Within DFT (PBE), Au1 Cu1 Ni1 Sn1 (space group Pmn2_1, no. 31) is found to have a heat of formation of -0.06 eV atom⁻¹.